First-principles data

* second intermediate for Si-N bond breaking in wet etching of silicon nitride by aqueous OH⁻ (cluster model Si(NH2)2F-NHSiH3), 4 further explicit waters, etchant at 1 mol/L, associative path; at this point: adduct: ωB97M-V/SMD//B3LYP-D4 Si-N Wiberg bond order (bond to the leaving group) 0.35, charge of the central Si in Knizia's intrinsic atomic orbital scheme 1.79 e, net atomic charge of the leaving N from IAO population analysis -0.95 e, WBI(Si–O, new bond) 0.72
* silanol-terminated SiO2 (α-cristobalite, (101) face) with 4.9 single ≡Si–OH sites per nm², C atom (in C6H19GaHfN3O2; bonded to 3 H and N; one of 6 alike) of the adsorbed product of the step Ga-O-H* + Hf(NMe2)4 → Ga-O-Hf(NMe2)3* + HNMe2 (earlier: GaMe3 binds at O-H and loses Me as CH4, then H2O replaces the grafted group's Me with OH, releasing CH4 (twice)), surface concentration Γ = 0.61 nm⁻²: r²SCAN+rVV10 (remark: the product may have lower forms) shortest C–H bond 1.09 Å, max. C-H bond distance 1.10 Å, d_C-N 1.45 Å, height relative to the topmost heavy atom of the surface before adsorption 5.8 Å
* zinc-blende Si0.5Ge0.5, H at an interstitial site (H_i), chemically ordered alloy, total spin moment of 1 μ_B in the 0 charge state and 0 μ_B in the -1 charge state: HISS (remark: one charge is never the lowest (negative U); such values missed their lab check) Eem for electron capture at q = 0 (vertical, if radiative) 0.69 eV, vertical photoionization energy for electron emission from charge state -1 1.14 eV, photon energy of vertical emission on hole capture at charge -1, if radiative 0.21 eV, vertical hole photoionization energy of the defect in charge state 0 0.66 eV
* zinc-blende silicon carbide, substitutional Te impurity at the C site (TeC), defects of charge +2, ignoring scattering from mobile carriers: PBEsol (partly with r²SCAN force constants) + T-matrix and Boltzmann transport (remark: the same calculation in r2SCAN missed its lab check on dopants that give free carriers; the defect's scattering is probably a little low; may not be converged in the phonon mesh) defect concentration giving ΔκL/κL,0 = −10% at 300 K 1.4e+18 per cm³, defect concentration giving ΔκL/κL,0 = −50% at 300 K 3.8e+19 per cm³